Formula & Symmetry & Functional & Result \\
\hline
tetragonal CsRb$_{2}$SiF$_{7}$ & P4/mbm & r2SCAN + spin-orbit coupling & spin splitting ΔE$_{VB}$ 0.00 meV; coefficient α of the SOC-induced valence-band spin splitting 0.00 eV Å; CB spin splitting 0.00 meV; spin-splitting parameter α of the conduction band 0.00 eV Å \\
monoclinic NaUO$_{3}$Cl & P2$_{1}$/m & r2SCAN + spin-orbit coupling & spin splitting ΔE$_{VB}$ 0.00 meV; coefficient α of the SOC-induced valence-band spin splitting 0.00 eV Å; CB spin splitting 0.00 meV; spin-splitting parameter α of the conduction band 0.00 eV Å \\
ScIn(BO3)2 & R-3 & r2SCAN + spin-orbit coupling & spin splitting ΔE$_{VB}$ 0.00 meV; coefficient α of the SOC-induced valence-band spin splitting 0.00 eV Å; CB spin splitting 0.00 meV; spin-splitting parameter α of the conduction band 0.00 eV Å \\
trigonal Ba$_{3}$Y$_{2}$UO$_{9}$ & P$\bar{3}$m1 & r2SCAN + spin-orbit coupling & spin splitting ΔE$_{VB}$ 0.00 meV; coefficient α of the SOC-induced valence-band spin splitting 0.00 eV Å; CB spin splitting 0.00 meV; spin-splitting parameter α of the conduction band 0.00 eV Å \\
Ba3TiTa4O15 & P4/mbm & r2SCAN + spin-orbit coupling & spin splitting ΔE$_{VB}$ 0.00 meV; coefficient α of the SOC-induced valence-band spin splitting 0.00 eV Å; CB spin splitting 0.00 meV; spin-splitting parameter α of the conduction band 0.00 eV Å \\
rhombohedral CeZr$_{2}$N$_{4}$ & R$\bar{3}$m & r2SCAN + spin-orbit coupling & spin splitting ΔE$_{VB}$ 0.00 meV; coefficient α of the SOC-induced valence-band spin splitting 0.00 eV Å; CB spin splitting 0.00 meV; spin-splitting parameter α of the conduction band 0.00 eV Å \\
monoclinic C$_{11}$H$_{10}$O$_{2}$ & P2$_{1}$ & r2SCAN + spin-orbit coupling & spin splitting ΔE$_{VB}$ 0.00 meV; CB spin splitting 0.00 meV \\
trigonal FrSc(SeO$_{4}$)$_{2}$ & P$\bar{3}$ & r2SCAN + spin-orbit coupling & spin splitting ΔE$_{VB}$ 0.00 meV; coefficient α of the SOC-induced valence-band spin splitting 0.00 eV Å; CB spin splitting 0.00 meV; spin-splitting parameter α of the conduction band 0.00 eV Å \\